First-principles data

* a-In-Ga-O (In:Ga = 3:1) containing an H_i defect, realization no. 7 of the 180-atom cell, electron chemical potential at the CBM, atomic reference ½H₂: DFT-HSE06 (remark: a learned potential made the glass; not checked against measurements) formation energy E^f[X^q] of the lowest-energy site, q = +1 -1.28 eV, energy of formation at the most favourable site (charge -1, only the hydride included at -1) 1.04 eV
* interface between Al- and Al₂-terminated θ-CuAl₂(110) slabs with 8.2 interfacial N atoms per nm², bottom-to-top order, close-packed directions parallel: DFT-PBEsol (remark: the same calculation in r2SCAN missed its lab check; an idealized interface; the parted faces rebuild; a lower structure may exist) work of separation for the easiest cleavage plane 1.87 J/m2
* amorphous Si3N4 with 4.3 NH2 and 4.3 NH per nm², reaction N-[C3H7Cl2Si]* + Hf(NMe2)4 → N-Hf(NMe2)3* + [C3H7Cl2Si]NMe2 (Hf(NMe2)4 = tetrakis(dimethylamido)hafnium) at a full inhibitor layer of trichloro(propyl)silane (bound by Si(nPr)Cl3 + H* → SiC3H7Cl2* + HCl; 2.6 per nm²), 1.16 nm² cell, gas at 10 Pa: transition-state theory on optB88-vdW//r2SCAN+rVV10 (remark: not checked against measurements; from a constrained structure, not a true saddle; its edge-sharing tetrahedra may be unusually reactive; one patch of a glass that a learned potential made; the final products' energy is unknown; the slab has a lower form; with estimated vibrations) lg(r_net / s⁻¹) per site, competing pathways excluded, T = 150 °C -61.7, lg(r_net / s⁻¹) per site, competing pathways excluded, T = 250 °C -51.2, lg(r_net / s⁻¹) per site, competing pathways excluded, T = 350 °C -44.1
* a 4-atom Rh cluster on α-cristobalite SiO2(101) with 4.9 Si-CH3 per nm², lowest form found, unreacted with the surface: DFT-PBEsol (remark: the same calculation in r2SCAN+rVV10 missed its lab check; an atom lies within the surface; rests on an intact structure that is metastable against reacting with the surface) average adatom–adatom binding energy per atom of the cluster, isolated-adatom reference (positive = attractive) 1.20 eV, energy cost of splitting off one atom as an isolated adatom 2.94 eV
* reaction Pt(OH)₂(g) + e⁻ → Pt(OH)(g) + OH⁺(g) + 2e⁻: PBE0-D3(BJ)//ωB97X-D3(BJ) (remark: not checked against measurements; a ground state's spin is unsure) thermodynamic threshold (T = 0 K) 16.46 eV
* reaction W((CH3)3CN)2* → W(CH3C(CH2)(CH3)N)((CH3)3CN)* + H* on Si-terminated tetragonal WSi2(112): rev-vdW-DF2 (remark: this method puts whole depositions too far uphill) reaction energy with each species adsorbed separately -0.76 eV
* isolated Ne⁰–K⁰ atom pair, collision treated classically, repulsive wall only, lowest state found, as a function of relative translational energy: scalar-relativistic ωB97M-V (remark: not checked against measurements) diffusion cross-section Q⁽¹⁾ at E = 100 eV 2.61 Å², diffusion cross-section Q⁽¹⁾ at E = 300 eV 1.38 Å², diffusion cross-section Q⁽¹⁾ at E = 1000 eV 0.643 Å², diffusion cross-section Q⁽¹⁾ at E = 3000 eV 0.257 Å²
* hydroxyl-covered monoclinic HfO₂(1̄11) with OH densities of 2.3 nm⁻² (terminal) and 2.3 nm⁻² (bridging), surface O atom (bonded to 3 Hf, and to Hf of the adsorbate; 1.2 Å below the adsorbate-free surface's top heavy atom) beside the adsorbed product of the step O-Hf(C5H5)(NMe2)2* + O3 → O-Hf(NMe2)2(C5H5O3)* (earlier: HfCp(NMe2)3 binds at O-H and loses NMe2 as HNMe2), at a coverage of 0.76/nm²: r2SCAN ΔSCF on r2SCAN+rVV10 geometries (remark: its lab check passed, but had no case like this; the product may have lower forms) O 1s BE (vs. E_vac of the adsorbate-free surface, one-point calibration to experiment) 535.22 eV, O 1s BE shift from the substrate signal 0.02 eV, initial-state O 1s chemical shift referenced to the substrate signal 0.03 eV, core-hole screening contribution to the O 1s BE shift relative to the substrate signal -0.01 eV
* wurtzite GaN:Be (6.25% of cation sites) with compensating N vacancies (2.08% of N sites), zero stress, single Ga₄₅Be₃N₄₇ SQS, homogeneous polarization switching via the nonpolar h-BN-like phase: DFT (LDA) (remark: the same calculation in r2SCAN+rVV10 missed its lab check; real films switch at far lower fields) Ec,int from the path's maximum slope, forward direction 41.2 MV/cm, ideal coercive field from the steepest point of the switching energy profile, backward 40.3 MV/cm
* Ge (Fd3̄m), brittle cleavage on a (111) plane containing an interstitial hydrogen layer, H coverage of the plane 14.31 atoms nm⁻² or 2 per primitive 1×1 cell, no net cell charge, cleavage through a 2.46 Å interlayer gap: r2SCAN+rVV10 on r2SCAN geometries (remark: not checked against measurements; the guests by themselves already part the crystal) change in relaxed work of separation per H atom (bulk-to-surface segregation energy, negative if embrittling) -1.13 eV, relative change in relaxed W_sep vs. the pure crystal -96.4 %, relaxed W_sep (total for the two surfaces) 0.098 J/m2
* a-In–Ga–Zn–O with cation ratio In:Ga:Zn = 1:3:2, Ga atom (bonded to 4 O; 3.81 Å from the defect) at an O vacancy (charge +2; the missing O was bonded to 1 In and 2 Ga; nearest metals Ga at 2.3 Å, In at 2.3 Å, Ga at 2.8 Å, Ga at 3.2 Å and Ga at 3.2 Å): DFT-r2SCAN (remark: not checked against measurements; a learned potential made the glass; without the cell's charged background, about 0.2 eV higher per unit of positive charge; with the core hole its sign may differ) initial-state Ga 1s core-level binding energy shift relative to the Ga average in the defect-free film 0.38 eV, defect-induced initial-state shift in the Ga 1s binding energy of the same atom 0.11 eV
* B substituting for Si at the metastable form of the coincidence interface of tetragonal MoSi2(110) with O-terminated α-quartz SiO2(0001), most open Si site, solute density 1/1.59 nm⁻², coincidence cell 9:7, twist 19°, ε(SiO₂) = 4.4%, 4%: DFT-r2SCAN (remark: not checked against measurements; an idealized interface, with no sites tried inside the SiO2; the partner has distorted; the clean interface may be only metastable; the host has moments that may be an artifact) solute segregation energy, referenced to a substitutional site in bulk MoSi₂ (negative values favour segregation) -0.31 eV
* HCl adsorbed on bare hexagonal La2O3(0001), coverage 0.83 per nm², intact: HSE06-D3//r2SCAN+rVV10 (remark: not checked against measurements; at best metastable, as a reacted form is lower in r2SCAN+rVV10) E_slab+ads − E_slab − E_ads,free -0.31 eV
* atomic Cl adsorbate on Si(110) capped with one H per top Si atom, surface coverage 0.80 /nm²: rev-vdW-DF2//r2SCAN+rVV10 (remark: not checked against measurements; a bond of the surface opens) E_slab+ads − E_slab − E_ads,free -1.76 eV, Ead referenced to 0.5 Cl₂ -0.34 eV
* hydroxylated α-Al₂O₃(0001) (15.3 bridging OH/nm²), band of the O-H stretch of hydrogen-bonded OH bonded to two Al (the 3rd highest in wavenumber of 3 such; one mode per cell) at the reacting site after the step O-H* + MoF6 → O-MoF5* + HF, cell area 1.4 nm²: DFT-PBEsol (remark: not checked against measurements; the product may have lower forms) IIR per cell (E ⊥ surface) 5.6 km/mol
* bare IrO₂(110) surface, etch step Cl2(g) → 2 Cl (each on 1 Ir) (Cl2 breaking its Cl-Cl bond), 1.20 nm² surface cell: rev-vdW-DF2//r2SCAN+rVV10 (remark: not checked against measurements) E_ads of the reactant prior to reaction (more negative = stronger binding) -1.47 eV
* gaseous FeI(CO)4, name: tetracarbonyliodoiron: ωB97X-D3(BJ) maximum C-Fe-I angle 140 degrees
* Mo₆SbS₈ (R3̄), r2SCAN-relaxed structure: r2SCAN + Boltzmann transport with a constant mean free path (remark: this method missed its lab check; so anisotropic that a polycrystal's value can lie far from the mean) effective carrier density derived from the magnitude of the averaged Hall coefficient at 295 K 0.786 ×10²² cm⁻³, Hall mobility at 295 K divided by the mean free path in nm 1.82 cm2/V·s
* interstitial C at the hcp Ru (12 -10 -2 3)/(-4 -6 10 13) asymmetric 53° boundary, site ranked 104 of 123 by stability with a machine-learned interatomic potential (1 = most stable), 0.77 solute atoms/nm²: DFT-r2SCAN min. C-Ru interatomic distance, d_min 1.93 Å, net Bader charge of the C solute atom -0.88 e, Voronoi volume of the C solute 7.9 Å³
* the reaction CH2N* → HCN* + H* on Mo/N-terminated β-Mo2N(001): RPBE//rev-vdW-DF2 (remark: not checked against measurements) reaction energy with each species adsorbed separately 0.17 eV
* attack of two HF molecules in water that cleaves the Hf–O bond of Hf(OH)₃-OHf(OH)₃ (a molecular model of HfO₂), etchant conc. 1 M, its parts pre-associated, 3 added explicit waters, alternate to the lowest path located, metal takes up the entering group first: LC-ωPBE-D3(BJ)/SMD//B3LYP-D4 (remark: this method missed its lab check; the metal has fewer neighbors than in many solids, so may react far more easily than its film; the metal may hold too few waters; ωB97M-V's barriers on metals are below measured ones; forms with a further bridge, which can be much lower, were left out) ΔG‡ at 25 °C (maximum rise in G from the reactants or any prior minimum) 66.3 kJ mol⁻¹
* F-atom loss on electron ionization of gaseous SiF₄ (products: SiF₃⁺ + F + 2 e⁻): CCSD(T)//ωB97X-D3(BJ) (remark: not checked against measurements) thermodynamic threshold (T = 0 K) 16.17 eV
* SiCl₂CH₃ on the (111) surface of copper: rev-vdW-DF2 (remark: this method missed its lab check) formation energy referenced to gas-phase CH₄, SiH₄, HCl and H₂ -2.18 eV
* Al₃Sc (Pm3̄m), hydrogen atoms inserted at random interstitial positions, 2.9 per 100 host lattice sites, initially placed at the site picked by a machine-learned interatomic potential: LDA on PBEsol geometries (remark: the interstitials may not be on their most stable site) DOS at EF 0.33 states/(eV atom)
* the gas-phase dissociative electron attachment e⁻ + SiF(NMe2) → SiF⁻ + NMe2: B2GP-PLYP-D3(BJ)//ωB97X-D3(BJ) (remark: not checked against measurements) thermodynamic threshold (T = 0 K) 3.41 eV
* amorphous InGaZnO4 of low density (5.24 g/cm³), Zn atom (bonded to 4 O; 3.66 Å from the defect) at interstitial H (charge -1; as a hydroxyl; nearest metals Zn at 2.4 Å, In at 2.6 Å, In at 3.0 Å, Ga at 3.2 Å and Ga at 3.2 Å): LAK on r2SCAN geometries (remark: such values missed their lab check; a learned potential made the glass; metals trap two of the electrons, and in HSE06 such forms are almost never as stable as charge +1; includes a lasting rearrangement of the glass) electric quadrupole interaction constant C_Q(⁶⁷Zn) 12.4 MHz
* the gas-phase reaction [GaMe2(NEtMe)]2 → 2 GaMe2(NEtMe): PBE0-D3(BJ) (remark: not checked against measurements) dissociation enthalpy at 298 K 182.1 kJ mol⁻¹, ΔS of reaction at T = 298 K and p = 1 bar 244 J/(mol K)
* gaseous Nb(NMe2)5, name: pentakis(dimethylamido)niobium: ωB97X-D3(BJ) Nb Hirshfeld charge 0.85 e, min. Hirshfeld charge, single NMe2 ligand -0.18 e, highest sum of Hirshfeld atomic charges within one dimethylamido ligand -0.14 e
* SiHI2 adsorbed on Si-terminated ZrSi2(021) (axes c < a < b): RPBE//rev-vdW-DF2 (remark: the same calculation in rev-vdW-DF2 missed its lab check) reaction energy to form it from the gases HI, SiH₄ and H₂ -1.69 eV
* polar orthorhombic (space group No. 29) Hf₀.₅Zr₀.₅O₂ with Ge on 6.25% of cation sites and uncompensated V_O on 1.56% of the O sublattice, unstressed, a single quasi-random Hf₁₅Zr₁₅Ge₂O₆₃ supercell, uniform P reversal in which polar and spacer layers trade places: r2SCAN+rVV10 (remark: not checked against measurements) energy of the switched state relative to the initial state, with the dopant sites unchanged 17.9 meV per formula unit, Ps = ΔP/2 along the c axis 44.9 μC/cm2
* substitutional defect Cl_Se in an unsupported GaSe sheet one monolayer thick: DFT-HSE06 (remark: a lower bound, as the guest's own compounds aren't counted; not checked against measurements) neutral dopant formation energy in Ga-rich conditions with Cl₂(g) as the Cl reference -0.30 eV, neutral dopant formation energy in Se-rich conditions with Cl₂(g) as the Cl reference 1.12 eV
* NbSi₂ (P6₂22), random distribution of niobium vacancies, 5.8 defects per 100 lattice sites, i.e. 17% of the Nb sublattice, static lattice, directionally averaged: r2SCAN + Kubo-Greenwood on PBEsol geometries (remark: not checked against measurements) electrical resistivity in the T → 0 limit 205 μΩ·cm, concentration-normalised residual resistivity of the defects 35 μΩ cm per % of sites